cubic Ca-Rh compound Ca2Rh (111) (Fm-3m), 7.9 Å film by HSE -> calculated band gap 0.00 eV
monoclinic Sr2Bi2O5 (strontium bismuth oxide) (P2_1/m), Zr_Bi center (site 1 of 2), 1 in 8 by SOGGA (remark: doubtful) -> net spin moment of the cell 0.332 μB, largest spin moment on one atom 0.016 μB
orthorhombic Ag-Pt-Al-Ga compound AgPt3AlGa (Pmc2_1) by HSE -> density of states within about 0.4 eV of the Fermi level 0.256 states/eV per atom
cubic Be-Co-Al compound Be4CoAl (F-43m), Ir_Co center, 1 in 8 by DFT-LDA (remark: doubtful: it includes the strain energy of another functional's geometry) -> substitution energy -1.14 eV
rhombohedral Al4ZrTi2O12 (aluminum zirconium titanium oxide) (R-3) by SevenNet-l3i5 (machine-learned potential) -> bulk modulus 212 GPa
monoclinic Sc2CoSiGe (010) (C2/m), 5.9 Å film by GGA-PBEsol -> work function 4.03 eV
SnSi4Ge5 (R3m), neutral Ge vacancy (site 2 of 5), 30-atom cell by r²SCAN -> mean outward shift of the defect site's first shell of neighbours -0.621 Å, largest shift of a host atom 2.167 Å
monoclinic Sc6InS4 (scandium indium sulfide) (P2_1/m), V_Sc (q = 0) center (6-fold site), 44-atom cell by HISS -> density of states within about 0.4 eV of the Fermi level 0.382 states/eV per atom
K2Mg2CuAgSe4 (P-1) by sX-LDA -> calculated band gap 2.84 eV
orthorhombic TlF (thallium fluoride) (Pmmn), (010) surface plane, 13.3 Å film by HSE -> surface energy 0.12 J/m2
monoclinic BaI2O6 (010) (C2/c), 7.9 Å film by HSE -> mean distance to the nearest neighbour 1.900 Å, distance between the film's outermost nuclei 6.602 Å, shortest distance between two atoms 1.784 Å
cubic Ti4Ru8Sn3Ge (titanium ruthenium tin germanide) (Pm-3m) by PET-MAD-S 1.6 (machine-learned potential) -> bulk modulus 204 GPa
monoclinic Mg-Au-Ag compound Mg2Au2Ag3 (C2/m) by r²SCAN -> lattice constant a 8.989 Å, lattice constant b 4.157 Å, lattice constant c 6.634 Å, density 10.44 g/cm³, mean distance to the nearest neighbour 2.802 Å, β of the conventional cell 100.5 °
orthorhombic CaGeO3 perovskite, Te_Ca center, 1 in 8 by HSE -> calculated widest gap near the Fermi level 2.714 eV, calculated gap between filled and empty levels 0.544 eV
hexagonal Laves phase ZrV2 (10-10), 8.9 Å film by r²SCAN -> mean distance to the nearest neighbour 2.619 Å, distance between the film's outermost nuclei 7.494 Å, shortest distance between two atoms 2.396 Å
tetragonal Sr-Ir-Au compound Sr4IrAu (101) (P4/mmm), 8.5 Å film by GGA-PBEsol -> density of states within about 0.2 eV of the Fermi level 0.440 states/eV per atom
hexagonal WMo3Se6Te2 (P-6m2), Sb_Te center, 1 in 6 by rVV10 -> substitution energy 0.94 eV
monoclinic YSc2Hf3CN5 (Cm) by PET-OMAD-S (machine-learned potential) -> volume 11.9 Å³/atom
monoclinic Mg2ZrO4 (magnesium zirconium oxide) (C2/m), V_O (q = 0) center (next to 2 Mg and 2 Zr), 42-atom cell, from the pure elements by LAK (remark: doubtful: it includes the strain energy of another functional's geometry) -> formation energy 6.84 eV
BeZn3S4 (I-42m), B substituting for Zn (site 1 of 2), 1 in 15 by HSE (remark: doubtful: a missing or small moment may come from starting with too little spin, or none) -> calculated widest gap near the Fermi level 3.833 eV, calculated gap between filled and empty levels 0.000 eV
InGa4As2Sb3 (F222), Ge substituting for Ga (site 2 of 2), 1 in 12 by r²SCAN+rVV10 -> substitution energy 1.24 eV
orthorhombic SrPb2F6 (strontium lead fluoride) (Immm), (001) surface plane, 12.4 Å film by HSE -> electron affinity 1.62 eV
Pb7S6Te (R-3m), Se substituting for Te, 1 in 4 by MVS -> calculated widest gap near the Fermi level 0.495 eV, calculated gap between filled and empty levels 0.495 eV
rhombohedral Pb4CdSTe4 (11-20) (R-3m), 8.8 Å film by HSE -> calculated smallest direct gap 1.736 eV